compound & system & functional & remark & result \\
\hline
H interstitial in amorphous In-Mg-O (In:Mg = 5:1) & sample-averaged & DD-PBE0 + transition-state theory with r2SCAN prefactors & a learned potential made the glass; the activation energy is too high, to judge by measurements on In-Ga-Zn oxides & log₁₀ D$_{q}$ (cm² s⁻¹), q = +1, at 100 °C -18.2; log₁₀ D$_{q}$ (cm² s⁻¹), q = +1, at 200 °C -14.7; log₁₀ D$_{q}$ (cm² s⁻¹), q = +1, at 300 °C -12.5; log₁₀ D$_{q}$ (cm² s⁻¹), q = +1, at 400 °C -10.9 \\
hydrogen interstitial (H_i) in a-In-Ga-Zn-O with In:Ga:Zn = 2:1:1 & structure 3, 171 atoms per cell & HSE06 (relaxed in HSE06) + transition-state theory with r2SCAN prefactors & a learned potential made the glass; the activation energy is too high, to judge by measurements & log₁₀ D$_{q}$ (cm² s⁻¹), q = +1, at 100 °C -17.9; log₁₀ D$_{q}$ (cm² s⁻¹), q = +1, at 200 °C -14.2; log₁₀ D$_{q}$ (cm² s⁻¹), q = +1, at 300 °C -11.8; log₁₀ D$_{q}$ (cm² s⁻¹), q = +1, at 400 °C -10.2 \\
hydrogen interstitial (H_i) in a-In-Ga-Zn-O with In:Ga:Zn = 1:3:6 & structure 7, 154 atoms per cell & HSE06 (relaxed in HSE06) + transition-state theory with r2SCAN prefactors & a learned potential made the glass; the activation energy is too high, to judge by measurements & log10 defect diffusivity (cm²/s), 100 °C, E$_{F}$ at conduction band minimum, trapping at q = -1 -15.7; log10 defect diffusivity (cm²/s), 200 °C, E$_{F}$ at conduction band minimum, trapping at q = -1 -12.6; log10 defect diffusivity (cm²/s), 300 °C, E$_{F}$ at conduction band minimum, trapping at q = -1 -10.6; log10 defect diffusivity (cm²/s), 400 °C, E$_{F}$ at conduction band minimum, trapping at q = -1 -9.3 \\
hydrogen interstitial (H_i) in a-In-Ga-Zn-O with In:Ga:Zn = 4:1:1 & sample-averaged & r2SCAN + transition-state theory & a learned potential made the glass; the activation energy is too high, to judge by measurements & log10 defect diffusivity (cm²/s), 100 °C, E$_{F}$ at conduction band minimum, trapping at q = -1 -17.8; log10 defect diffusivity (cm²/s), 200 °C, E$_{F}$ at conduction band minimum, trapping at q = -1 -14.4; log10 defect diffusivity (cm²/s), 300 °C, E$_{F}$ at conduction band minimum, trapping at q = -1 -12.2; log10 defect diffusivity (cm²/s), 400 °C, E$_{F}$ at conduction band minimum, trapping at q = -1 -10.6 \\
interstitial H in amorphous In-Si oxide (In:Si = 5:1) & 155-atom sample no. 3 & HSE06 + transition-state theory with r2SCAN prefactors & a learned potential made the glass; the activation energy is too high, to judge by measurements on In-Ga-Zn oxides & log10 defect diffusivity (cm²/s), 400 °C, E$_{F}$ at conduction band minimum, trapping at q = -1 -12.0 \\
H interstitial in amorphous Ga-Zn-O (Ga:Zn = 1:1) & structure 5, 162 atoms per cell & DD-PBE0 + transition-state theory with r2SCAN prefactors & a learned potential made the glass; the activation energy is too high, to judge by measurements & log10 defect diffusivity (cm²/s), 100 °C, E$_{F}$ at conduction band minimum, trapping at q = -1 -26.3; log10 defect diffusivity (cm²/s), 200 °C, E$_{F}$ at conduction band minimum, trapping at q = -1 -20.8; log10 defect diffusivity (cm²/s), 300 °C, E$_{F}$ at conduction band minimum, trapping at q = -1 -17.2; log10 defect diffusivity (cm²/s), 400 °C, E$_{F}$ at conduction band minimum, trapping at q = -1 -14.6 \\
hydrogen interstitial (H_i) in a-In-Ga-Zn-O with In:Ga:Zn = 1:2:1 & structure 5, 171 atoms per cell & DD-PBE0 + transition-state theory with r2SCAN prefactors & a learned potential made the glass; the activation energy is too high, to judge by measurements; the highest saddle's energy is only estimated & log10 defect diffusivity (cm²/s), 100 °C, E$_{F}$ at conduction band minimum, trapping at q = -1 -26.4; log10 defect diffusivity (cm²/s), 200 °C, E$_{F}$ at conduction band minimum, trapping at q = -1 -20.9; log10 defect diffusivity (cm²/s), 300 °C, E$_{F}$ at conduction band minimum, trapping at q = -1 -17.3; log10 defect diffusivity (cm²/s), 400 °C, E$_{F}$ at conduction band minimum, trapping at q = -1 -14.8 \\
interstitial H in amorphous In-Si-Zn oxide (In:Si:Zn = 3:1:2) & 145-atom sample no. 6 & HSE06 + transition-state theory with r2SCAN prefactors & a learned potential made the glass; the activation energy is too high, to judge by measurements on In-Ga-Zn oxides & log10 defect diffusivity (cm²/s), 100 °C, E$_{F}$ at conduction band minimum, trapping at q = -1 -16.1; log10 defect diffusivity (cm²/s), 200 °C, E$_{F}$ at conduction band minimum, trapping at q = -1 -13.1; log10 defect diffusivity (cm²/s), 300 °C, E$_{F}$ at conduction band minimum, trapping at q = -1 -11.2; log10 defect diffusivity (cm²/s), 400 °C, E$_{F}$ at conduction band minimum, trapping at q = -1 -9.8 \\